formula; symmetry; theory; remark; result; experiment
PdCuIn4; I422; r²SCAN; -; "elastic constant (C11) 123 GPa; elastic constant (C12) 68.0 GPa; elastic constant (C13) 64.3 GPa; elastic constant (C33) 115 GPa; elastic constant (C44) 16.1 GPa; elastic constant (C66) 33.3 GPa"; -
La2CuIn2 intermetallic; C2/m; r²SCAN; -; resistivity times mean free path along worst axis 34.7 ×10⁻¹⁶ Ω m²; -
YbCo(OH)2Cl2; Pm; r²SCAN+U+rVV10; -; formation energy -1.7 eV per atom; -
Bi2GeO5; Cm; HSE06; -; "calculated least direct gap 3.53 eV; calculated band gap with spin-orbit coupling 2.68 eV; calculated least direct gap with spin-orbit coupling 3.04 eV"; Bi2GeO5 (orthorhombic, Cmc21): optical gap 3.35 eV (powder, nanostructure, from absorption edge near 370 nm, nanosheet microflowers, UV-vis diffuse reflectance)
yttrium polyphosphate; Cc; r²SCAN; -; "gap slope with pressure 47.4 meV/GPa; calculated gap slope with log volume -1.59 eV; calculated least direct gap slope with log volume -2.26 eV; hydrostatic bulk modulus 33.6 GPa"; -
Mg2RhPd2Zn5 intermetallic; P4/mbm; r²SCAN; -; volume 15 Å³ per atom; -
C12H12CdCl2N2; C2/c; HSE06; -; "calculated least direct gap 3.69 eV; calculated band gap with spin-orbit coupling 3.69 eV"; -
V2Ru3Si2; R3m; r²SCAN; -; "absorption of a small sphere in water (400 to 700 nm) 6.5 μm²/μm³; absorption of a small sphere in water (700 to 1350 nm) 1.2 μm²/μm³"; -
Y3GaAl3 intermetallic; Imm2; r²SCAN; -; "states at the Fermi level per eV per atom of its element (Y 4d) 0.75; states at the Fermi level per eV per atom of its element (Ga 4s) 0.013; states at the Fermi level per eV per atom of its element (Ga 4p) 0.26; states at the Fermi level per eV per atom of its element (Al 3p) 0.24"; -
calcium vanadium oxide (Ca2VO4); Pbam; r²SCAN+U; -; "nearest neighbours (V–O) 1.84 Å; nearest neighbours (Ca–O) 2.32 Å"; -
PtIrO4; I41md; r²SCAN; -; volume 11 Å³ per atom; -
IrAl5 intermetallic; I4/mcm; r²SCAN; -; "unscreened plasma energy of free electrons 2.60 eV; least unscreened plasma energy over polarisations 2.47 eV; lowest plasmon 18.20 eV; sunlight absorbed by an opaque piece 48 %; daylight through a 10 nm film 18 %; width of hyperbolic range 0.00 eV"; -
calcium copper silicide (CaCuSi); Imm2; r²SCAN; -; "mean Bader basin volume (Ca) 13.2 Å³; mean Bader basin volume (Cu) 18.0 Å³; mean Bader basin volume (Si) 23.5 Å³"; -
Ba8As3PI4; R-3m; r²SCAN+rVV10; -; "electrons per atom (filled shells, Ba 5p) 6.0; band centre from the valence band top (filled shells, Ba 5p) -12.85 eV; electrons per atom (filled shells, As 4s) 1.8; band centre from the valence band top (filled shells, As 4s) -8.26 eV; electrons per atom (filled shells, As 4p) 5.0; band centre from the valence band top (filled shells, As 4p) -0.31 eV"; -
Ca2FeSbO6; I4/m; r²SCAN+U; -; "mean Bader charge (Ca) 1.63 e; mean Bader charge (Fe) 1.98 e; mean Bader charge (Sb) 3.07 e; mean Bader charge (O) -1.38 e"; -
tin iridium selenide (SnIrSe3); P21/m; r²SCAN+rVV10; -; "states at the Fermi level per eV per atom of its element (Sn 5s) 0.23; states at the Fermi level per eV per atom of its element (Sn 5p) 0.21; states at the Fermi level per eV per atom of its element (Ir 5d) 0.34; states at the Fermi level per eV per atom of its element (Se 4p) 0.28"; -
LaCu2InSn intermetallic; P4/nmm; r²SCAN; -; states at the Fermi level per eV per atom of its element (Sn 5p) 0.37; -
rhombohedral Th2Fe7; -; r²SCAN; -; "magnetisation 1.26 T; spin polarisation at Fermi level -43 %"; Th2Fe7 (Ce2Ni7 type, P63/mmc): saturation moment per atom 1.07 μB (0 K)
V2MoPt intermetallic; P4/mmm; r²SCAN; -; "quadrupole coupling size (Mo) 3.24 MHz; highest NQR line (Mo) 0.973 MHz"; -
Ba8RhIr2 intermetallic; C2/m; r²SCAN+rVV10; -; site moments (Rh) 0.08 μB; -
LaYPd4Ga2 intermetallic; P-6m2; r²SCAN; -; "field gradient Vzz (La) -11.9 ×10²¹ V/m²; field gradient's asymmetry (La) 0.00; quadrupole coupling size (La) 59.2 MHz; highest NQR line (La) 12.7 MHz; field gradient Vzz (Y) -4.15 ×10²¹ V/m²; field gradient's asymmetry (Y) 0.00"; -
sodium thallium calcium chloride (NaTlCa2Cl8); P2/m; r²SCAN+rVV10; -; "electrons per atom (filled shells, Tl 6s) 1.0; band centre from the valence band top (filled shells, Tl 6s) -5.80 eV; electrons per atom (filled shells, Tl 6p) 1.3; electrons per atom (filled shells, Cl 3p) 5.6; band centre from the valence band top (filled shells, Cl 3p) -1.17 eV"; -
Ag5TeO5; C2/m; r²SCAN; -; "reflectance (450 nm) 17 %; reflectance (550 nm) 18 %; reflectance (633 nm) 21 %; reflectance (650 nm) 22 %"; -
NaCuZrTe2S; C2/m; r²SCAN; -; volume 24 Å³ per atom; -
Mn3Pt; Pmmn; r²SCAN; -; formation energy -0.5 eV per atom; -
CaPd2Sn intermetallic; Pmmn; r²SCAN; metallic, and in good metals electrons carry most of the heat; "bulk over shear modulus 2.51; longitudinal sound speed 3.23 km/s; transverse sound speed 1.65 km/s; mean sound speed 1.85 km/s; Debye temperature 199 K; minimum lattice thermal conductivity 0.47 W/(m K)"; -
cobalt(II) pyrovanadate; C2/m; r²SCAN+U shifted to the HSE06 gap; -; "refractive index at long wavelengths 2.30; electronic permittivity 5.31; refractive index at 589 nm 2.48; birefringence at long wavelengths 0.101; birefringence at 589 nm 0.112; onset of direct absorption at 1 per μm 2.83 eV"; -
magnesium bismuth hydride (Mg2BiH); Pnma; r²SCAN shifted to the HSE06 gap+SOC; -; "refractive index at 589 nm (along a) 5.14; refractive index at 589 nm (along b) 4.50; refractive index at 589 nm (along c) 4.57"; -
potassium vanadium antimonide; P6/mmm; r²SCAN+rVV10; -; "unscreened plasma energy of free electrons 2.54 eV; lowest plasmon 15.26 eV; sunlight absorbed by an opaque piece 56 %; daylight through a 10 nm film 34 %; mean interband ε2 from 800 to 2500 nm 18"; -
Ba4OSe2S; Imma; r²SCAN+rVV10; -; formation energy -2.4 eV per atom; -
YScAl intermetallic; Cmcm; r²SCAN; -; "colour CIELAB (L*) 78; colour CIELAB (a*) 0.00; colour CIELAB (b*) 0.00; colour CIELAB (C*) 0.00"; -
Sc2Ni2Cu; C2/c; r²SCAN; -; formation energy -0.4 eV per atom; -